First-principles data

When one HCl molecule in amorphous SiO2 of low density (at one cell's bottleneck, in a ring of 9 Si and 9 O atoms, centred 2.44 Å from the nearest atom of the undisturbed glass, closest contact H to O 1.67 Å) is calculated with r2SCAN+rVV10 (remark: not checked against measurements; the glass is a bond-switching model; the top is approximate, as no saddle converged), the overall permeation barrier along the optimal minimum-energy path (MEP) through the glass, referenced to the isolated gas species is -0.08 eV, the diffusion activation energy E$_{D}$ (maximum along the most favourable pathway through the glass, measured from the most stable site) is 0.33 eV and the ZPE correction to the activation energy of permeation is 0.06 eV.